Simulation summary

According to r2SCAN, P at the coincidence interface of Mo(110) with N-terminated TiN(111) (one solute atom per 0.98 nm², matched at 14:13 surface cells, rotated by 0.8°, TiN strained by 0.2% and -2.7%) (remark: this method missed its lab check; an idealized interface, with no sites tried inside the TiN; the fracture surfaces are metastable) has a Rice-Wang ΔW_sep per solute, solute retained on the cleaved TiN surface (< 0 embrittling) of -1.70 eV and a change in work of separation per unit area, solute on the TiN fracture surface of -0.28 J m-2. According to B2GP-PLYP-D3(BJ)//ωB97X-D3(BJ), the formation of the Pd(PF3)⁺/PF3⁻ ion pair in electron collisions with free Pd(PF3)2 molecules (remark: not checked against measurements) has a thermodynamic threshold energy at 0 K of 10.39 eV. According to r2SCAN, H bound to the N vacancy in vanadium nitride (space group P-6m2, hexagonal) (H with 6 V and 8 N neighbors) has a Bader charge on H of -0.57 e and a Bader atomic volume of hydrogen of 5.3 Å³. At the r2SCAN+rVV10 level, tricarbonyl(trimethylenemethane)ruthenium adsorbed on a full inhibitor layer of bis(dimethylamino)dimethylsilane (bound by SiMe2(NMe2)2 → SiC6H17N2* + ½ H2; 0.7 per nm²) on clean (0001) surface of cobalt (1.47 nm² periodic slab model) shows a nearest-neighbor distance from the molecule's C to surface Co of 1.93 Å, a Ru height of the precursor above the pristine layer's top heavy atom of -2.4 Å and a Bader net charge of the adsorbate of -1.96 e. According to rev-vdW-DF2, gaseous AlC9H16NO, the monomer of Al2(C7H10NO)2(Me)4 (C7H10NO has SMILES [O-]N=C1CC2CCC1C2) (from the crystal with space group C2/c, 2 formula units per primitive cell) has a permanent dipole moment of 3.80 D. At the rev-vdW-DF2 level, the reaction Mo((CH3)3CNH)((CH3)3CN)(NH2)* → Mo((CH3)3CNH)((CH3)3CN)(NH)* + H* on Mo/N-terminated β-Mo2N(001) (remark: this method missed its lab check; the program warned about an electronic state) shows a forward barrier Ea,fwd, referenced to the adsorbed reactant of 1.18 eV. According to B3LYP-D4/C-PCM with 12 explicit outer waters, the aqueous [WO(C2O4)(OH)2(H2O)] complex (octahedral, singlet, ligand bound by 2 carboxyl O; ligand, in any protonation state: oxalate) (remark: a species often fell apart among outer waters) has a W–O(ligand carboxyl) bond distance (mean) of 2.085 Å, an average W–O(oxo) bond length of 1.728 Å, a ⟨r(W–OOH)⟩ of 1.837 Å, a mean bond length ⟨W–Ow⟩ of 2.241 Å, a total number of HBs donated to the outer solvating waters of 4 and a number of H-bonds accepted from outer-shell waters of 4. According to B2GP-PLYP-D3(BJ)//ωB97X-D3(BJ), the gas-phase dissociation HfCp(OMe) → Hf(OMe) + Cp (remark: not checked against measurements) has a dissociation energy at 0 K of 4.40 eV. At the optB88-vdW//rev-vdW-DF2 level, the reaction Zr(N(CH3)2)2* + H* → Zr(N(CH3)2)* + HN(CH3)2* on Si-terminated ZrSi2(021) (axes c < a < b) (remark: the same calculation in rev-vdW-DF2 missed its lab check; the saddle is only one stage's, and another may be higher; DFT didn't follow the whole path) shows an activation energy Ea (reference: reactants adsorbed separately) of 1.14 eV. At the HSE06-D3(BJ)//r2SCAN+rVV10 level, the reaction [C5HF6O2]* + Hf(NMe2)4 → NMe2* + [C5HF6O2]Hf(NMe2)3* (Hf(NMe2)4 = tetrakis(dimethylamido)hafnium) at a full inhibitor layer of hexafluoroacetylacetone (enol) (bound by Hhfac + OH* → C5HO2F6* + H2O; 2.5 per nm²) on OH-terminated amorphous HfO2 (6.7 OH nm⁻²) (1.19 nm² periodic slab model) (remark: not checked against measurements; from a constrained structure, not a true saddle; one patch of a glass that a learned potential made) shows a transition-state energy relative to the separated reactants of 3.36 eV and a transition-state energy relative to the adsorbed state of 3.94 eV. At the optB88-vdW//r2SCAN+rVV10 level, the reaction HfI4 → HfI3* + I* at a full inhibitor layer of ethanol (bound by EtOH → C2H5O* + ½ H2; 5.7 per nm²) on bare Ru(0001) (1.57 nm² cell) (remark: not checked against measurements; from a constrained structure, not a true saddle; includes a rearrangement of the surface; other bonds change too; the inhibitors move aside, over an unknown barrier; the top may be a constrained point on the way into the layer) shows a transition-state energy relative to the separated reactants of 0.52 eV and an ETS(inhibited) − ETS(uninhibited), each at its best site of 5.16 eV. According to r2SCAN, an In atom (bonded to 5 O; to 6 O without the defect; 2.28 Å from the defect) at an O vacancy (charge +2; the missing O was bonded to 1 In, 1 Ga and 1 Zn; nearest metals Ga at 2.1 Å, Zn at 2.1 Å, In at 2.3 Å, In at 3.7 Å and In at 3.8 Å) in amorphous In-Ga-Zn oxide (In:Ga:Zn = 2:1:1) (remark: not checked against measurements; a learned potential made the glass; without the cell's charged background, about 0.2 eV higher per unit of positive charge; with the core hole its sign may differ) has a ΔEB(In 1s, initial state) with respect to the pristine-film In average of 0.36 eV and an initial-state contribution to the In 1s binding energy shift, referenced to the same atom with no defect present of 0.87 eV. According to HSE06 on r2SCAN geometries, an O atom (neighbours Ga at 1.91 Å (which has 4 O), Zn at 2.04 Å (4 O), In at 2.19 Å (6 O), In at 2.34 Å (4 O); 2.81 Å from the defect) at an O vacancy (charge +1; the missing O was bonded to 1 In, 1 Ga and 2 Zn; nearest metals In at 1.9 Å, Zn at 2.3 Å, Zn at 2.4 Å, Ga at 2.7 Å and Zn at 3.6 Å) in amorphous InGaZnO4 of low density (5.24 g/cm³) (remark: a learned potential made the glass; this form is never the stable one in HSE06) has a spin-up minus spin-down s-electron count in the atomic PAW sphere of 0.012 electrons and a p-projected spin density integrated over the atomic PAW sphere of 0.044 electrons. According to RPBE, a single Rh adatom on Mo(100) (remark: the same calculation in r2SCAN+rVV10 missed its lab check on metal adatoms) has an adatom adsorption energy, E_ads = E(slab+atom) − E(slab) − E(atom) of -5.511 eV. According to r2SCAN, an O atom (bonded to 1 In and 2 Ga; 2.41 Å from the defect) at an O vacancy holding one H (charge +1; as H on metal; the missing O was bonded to 1 In, 1 Ga and 1 Zn; nearest metals Zn at 1.7 Å, Ga at 2.0 Å, In at 2.6 Å, Ga at 3.1 Å and Ga at 3.2 Å) in amorphous In-Ga-Zn oxide (In:Ga:Zn = 1:3:2) (remark: such values missed their lab check; a learned potential made the glass) has a ¹⁷O quadrupole coupling constant (C_Q) of 5.20 MHz and a quadrupolar asymmetry parameter ηQ of 0.64. According to r2SCAN+rVV10, wurtzite GaN with Y on 50% of the cation sites (stress-free, one quasi-random Ga24Y24N48 cell, single domain) (remark: not checked against measurements) has an elastic stiffness C11 of 182 GPa, an elastic stiffness C12 of 122 GPa, an elastic stiffness C13 of 114 GPa, an elastic stiffness C33 of 164 GPa and an elastic stiffness C44 of 65 GPa. At the ωB97M-V//ωB97X-D3(BJ) level, the gas-phase dissociative electron attachment e⁻ + InMe2(NHMe) → InMe(NHMe) + CH3⁻ (remark: not checked against measurements) shows a thermodynamic threshold energy at 0 K of 2.71 eV. According to scalar-relativistic CCSD(T), the zirconium–tantalum neutral-atom pair in isolation (lowest-energy state found, with respect to the isolated atoms) (remark: not checked against measurements; lacks spin-orbit coupling, which matters here; less sure, as one determinant describes the pair poorly) has an interaction potential at an internuclear distance of 2 Å of -2.437 eV. According to optB88-vdW//r2SCAN+rVV10, the reaction SiH3(NiPr2) → C6H16NSi* + H* (by C-H scission; SiH3(NiPr2) = (diisopropylamino)silane) at a full inhibitor layer of butanethiol (bound by BuSH → C4H9S* + ½ H2; 6.1 per nm²), less one molecule per cell, on clean (111) surface of copper (1.48 nm² periodic slab model) (remark: not checked against measurements) has a transition-state energy relative to the separated reactants of 2.28 eV, a transition-state energy relative to the adsorbed state of 3.03 eV and an ETS(inhibited) − ETS(uninhibited), each at its best site of 1.85 eV. According to r2SCAN+rVV10 + transition-state theory with a kT/h prefactor, an N dangling bond (backed by two Si) near the interface of Si3N4 on Si(001) (1.6 Å into the amorphous Si3N4 from interface 2, total charge 0, reaction: N• + H2 → N-H + H) (remark: one path at one site in one model; the bonds that change differ from those named; the released atom ends up bonded, not free; a carrier stays in the bands, so the reacting atoms have another charge; not checked against measurements) has a log10 of the ZPE-corrected forward rate constant in s⁻¹ at 125 °C of 10.9, a log10 of the ZPE-corrected forward rate constant in s⁻¹ at 400 °C of 11.9, a log10 of the ZPE-corrected reverse rate constant in s⁻¹ at 125 °C of 7.6 and a log10 of the ZPE-corrected reverse rate constant in s⁻¹ at 400 °C of 10.0. According to r2SCAN+rVV10, 2,2,6,6-tetramethyl-3,5-heptanedione (enol) adsorbed on TiN(111), with a full layer of O in the places of the next N, and H on one O in three (coverage 0.62 per nm², intact) (remark: an idealized termination) has an adsorption-induced deformation energy of the surface of 0.07 eV, a ΔE_def of the adsorbate of 0.12 eV, an interaction energy between the deformed adsorbate and the deformed surface of -1.46 eV and an Ec^nl contribution to E_ads of -0.73 eV. At the r2SCAN molecular dynamics level, the Si knock-on in silicon nitride (beta-Si3N4 lattice, 182-atom simulation box at 0 K, single 39.1 eV recoil event from a site 4-fold coordinated by N, roughly 3° off [11-20], 25° off head-on with a bonded neighbor, N atom 1.6 Å along and 0.7 Å off the launch line) shows an instantaneous KE of the primary recoil (t = 3.43 fs) of 30.78 eV, an instantaneous KE of the primary recoil (t = 4.84 fs) of 22.81 eV, an instantaneous KE of the primary recoil (t = 7.18 fs) of 14.62 eV, an instantaneous KE of the primary recoil (t = 11.37 fs) of 10.73 eV, an instantaneous KE of the primary recoil (t = 16.87 fs) of 7.40 eV and an instantaneous KE of the primary recoil (t = 24.65 fs) of 3.45 eV. According to r2SCAN+rVV10, one Mn atom on free-standing pristine monolayer 1H-MoSe2 (remark: this method missed its lab check) has a binding strength at the deepest site, measured from the isolated atom (positive if bound) of 0.88 eV, a ΔETS for atom permeation, referenced to the gas-phase atom of 0.06 eV, a relative energy of the deepest site (zero: Mn atom in its bulk) of 2.57 eV and a transition-state energy of through-layer migration, bulk manganese as reference of 3.51 eV. According to ωB97M(2)//PBE0-D3(BJ), the gas-phase reaction ZrCl3(OEt) → ZrCl3(OH) + C2H4 (remark: not checked against measurements) has a ΔH^‡(298 K), single step of 248.5 kJ mol⁻¹. At the HSE06 level, N on O's site next to interstitial H in monoclinic ZrO2 (space group P21/c) (charge -1, spin 1/2, on the O site with 3 Zr at a mean 2.09 Å, about C1 symmetry, nucleus: Zr with 7 O at 2.05 to 2.30 Å, 5.77 Å from the atom with the most spin) (remark: hardly checked against measurements for such a metal; this charge is never the stable one; the orbital term is left out, and may be large; the isotropic part lacks core polarization) shows a ⁹¹Zr anisotropic hyperfine coupling constant b (A∥ = a + 2b) of 0.46 MHz. According to RPBE at r2SCAN's lattice, Sc_Si-C_Si in 4H-silicon carbide (4H polytype, charge 0, Cs symmetry, local vibrational mode: the 2nd highest of 4) (remark: may lie within the host's longitudinal optical band) has a mode frequency (harmonic) of 982 cm⁻¹. According to ωB97M-V//ωB97X-D3(BJ), the gas-phase ion-pair formation e⁻ + GaMe(OiPr) → GaMe⁺ + OiPr⁻ + e⁻ (remark: not checked against measurements) has a thermodynamic threshold energy at 0 K of 8.36 eV. According to PBEsol, the band of the bend of GeH bonded to three Ge (2 modes per cell) at the reacting site before the step SiH4(g) → SiH3* + H* (at two bonded surface atoms (bare Ge and bare Ge)) on otherwise H-covered Ge(110) (1.4 nm² cell) has an intensity-weighted mean harmonic frequency of 545 cm⁻¹. At the r2SCAN-D4//ωB97X-D3(BJ) level, the gas-phase dissociative ionization e⁻ + PtMe3(OH) → PtMe2(OH)⁺ + CH3 + 2 e⁻ (remark: not checked against measurements) shows a thermodynamic threshold energy at 0 K of 9.70 eV. At the PBE0-D3(BJ)//ωB97X-D3(BJ) level, the gas-phase dissociative ionization e⁻ + Sb(OEt) → Sb + OEt⁺ (rearranged) + 2 e⁻ (remark: not checked against measurements) shows a thermodynamic threshold energy at 0 K of 8.78 eV. At the ωB97X-D3(BJ) level, gaseous Rh(EtCp)(cod)⁻ (doublet, anion of: (1,5-cyclooctadiene)(ethylcyclopentadienyl)rhodium) (remark: the ion is at best metastable) shows a zero-point vibrational energy (ZPVE) of 8.700 eV. According to a mean-field microkinetic model on rev-vdW-DF2 (worse than guessing on published processes), rhodium thermal ALD on the Rh(111) surface by alternating Rh(CH2CHCH2)(CO)2 and N2O pulses (doses: 10 Pa for 2 s then 100 Pa for 10 s, with 5 s purges) (remark: this model missed its lab check; the model has no sink for the precursor's carbon, so any that stays limits growth; no growth of Rh, with solid C favoured; that may be false, as this functional puts deposition too far uphill) has a net Rh growth per cycle at 100 °C of 0.00 atoms/nm².